Calculated properties

Formula, Method, Remark, Result
rhombohedral Ca2Pt3O8(0001)/rhombohedral NiBr2(0001) heterojunction, r2SCAN+rVV10 with HSE06 band edges, -, ΔE_v (Ca2Pt3O8 relative to NiBr2) 1.23 eV; ΔE_c (Ca2Pt3O8 relative to NiBr2) 0.91 eV
P-421c Pd4S(001) on P42/nmc ZrO2(001), r2SCAN+rVV10 with HSE06 band edges, this method failed a lab check: a barrier's change between two metals on one substrate, φ_Bn 1.73 eV; φ_Bp 3.96 eV
cubic PbS(100)/orthorhombic Ba2PdF6(100) heterojunction, r2SCAN+rVV10 with HSE06 band edges, -, ΔE_v (PbS relative to Ba2PdF6) 3.03 eV
Zr(0001) on a SrHfO3(001) substrate, r2SCAN+rVV10 with HSE06 band edges, -, φ_Bn 0.70 eV
I-42d ZnSnAs2(110) on P-4m2 AlInAs2(100) [zincblende (110)], r2SCAN+rVV10, not checked against measurements, ΔE_v (ZnSnAs2 relative to AlInAs2) 0.31 eV; ΔE_c (ZnSnAs2 relative to AlInAs2) -0.54 eV
tetragonal MgF2(110)/hexagonal Ba4Ta2O9(10-12), r2SCAN+rVV10, -, ideal work of separation (W_sep) 0.76 J/m^2; smallest cross-interface atomic separation 1.94 Å; potential step due to the interface dipole 1.16 eV
zircon-type HfSiO4(100)/orthorhombic SrZnO2(001) heterojunction, r2SCAN+rVV10 with HSE06 band edges, -, ΔE_v (HfSiO4 relative to SrZnO2) -0.07 eV; ΔE_c (HfSiO4 relative to SrZnO2) 3.37 eV
MoSeTe/GaS bilayer, r2SCAN+rVV10, -, E_bind 14.50 meV Å⁻²; interlayer spacing 3.762 Å; interface dipole barrier 0.005 eV
tetragonal Mn2Au(001) on rhombohedral AgScO2(01-12), r2SCAN+rVV10 with HSE06 band edges, this method failed a lab check: a barrier's change between two metals on one substrate, φ_Bn 0.71 eV; φ_Bp 2.81 eV
rhombohedral Ga2O3(01-12)/orthorhombic Ge2ON2(110) heterojunction, r2SCAN+rVV10 with HSE06 band edges, -, ΔE_v (Ga2O3 relative to Ge2ON2) -0.40 eV; ΔE_c (Ga2O3 relative to Ge2ON2) -0.22 eV
tetragonal Mn2Au(001)/cubic LaRh2(100), r2SCAN+rVV10, -, ideal work of separation (W_sep) 3.37 J/m^2; smallest cross-interface atomic separation 2.40 Å; work function of Mn2Au minus that of LaRh2 0.02 eV
"crystalline AlW/a-ZrO2, interfacial oxygen 2 nm⁻²", r2SCAN, a learned potential made the glass, vacuum work function of the separated metal slab 4.836 eV; work of separation with slabs frozen at the interface geometry 3.383 J/m^2
Hf/Cd2SeTe(110) contact, r2SCAN with HSE06 band edges, this method failed a lab check: a barrier's change between two contacts on one III–V crystal; this method failed a lab check: a barrier's change between two nitrides or other such compounds on Si or Ge, φ_Bn -0.27 eV; φ_Bp 1.37 eV
TiCr2/N-terminated diamond(001) contact, r2SCAN, -, interface energy per unit area 1.41 J/m^2
HfTe2/monolayer ZrS2 contact, r2SCAN+rVV10 with HSE06 band edges, "this method failed a lab check: a barrier's change between two contacts, against spectra", φ_Bn 0.266 eV; φ_Bp 1.72 eV
P-3m1 Li2CeN2(0001) on R3m InSe(0001), r2SCAN+rVV10 with HSE06 band edges, -, ΔE_v (Li2CeN2 relative to InSe) 0.90 eV; ΔE_c (Li2CeN2 relative to InSe) 2.45 eV
tetragonal Ti4O5(101) on hexagonal MoSe2(0001), r2SCAN+rVV10 with HSE06 band edges, this method failed a lab check: a barrier's change between two metals on one substrate, φ_Bn 0.60 eV; φ_Bp 0.80 eV
Al0.25Ga0.75As/GaAs0.625P0.375 on GaAs(001), HSE06+SOC, -, ΔE_c (GaAs0.625P0.375 relative to Al0.25Ga0.75As) 0.022 eV; ΔE_v (Al0.25Ga0.75As relative to GaAs0.625P0.375) -0.040 eV; calculated bandgap of Al0.25Ga0.75As 1.623 eV; calculated bandgap of GaAs0.625P0.375 1.605 eV
I-42d ZnGeP2(110) on F-43m ZnS(110), r2SCAN+rVV10, not checked against measurements, ΔE_v (ZnGeP2 relative to ZnS) 1.10 eV; ΔE_c (ZnGeP2 relative to ZnS) -0.21 eV
TaCr2/GaSb(110) contact, r2SCAN, -, interface energy per unit area 1.06 J/m^2
TiN/AlGaN2(000-1) contact, r2SCAN with HSE06 band edges, this method failed its lab check, φ_Bn 2.22 eV; φ_Bp 1.97 eV
TiB2/GaN(000-1) contact, r2SCAN, -, interface energy per unit area 1.96 J/m^2
monoclinic ScNbO4(010)/orthorhombic BeSiN2(010), r2SCAN+rVV10, -, ideal work of separation (W_sep) 2.60 J/m^2; smallest cross-interface atomic separation 1.64 Å; potential step due to the interface dipole -0.77 eV
P63/mmc LiO(10-12) on P-4m2 InGaSb2(112) [zincblende (110)], r2SCAN+rVV10 with HSE06 band edges, -, ΔE_v (LiO relative to InGaSb2) -2.44 eV; ΔE_c (LiO relative to InGaSb2) 1.81 eV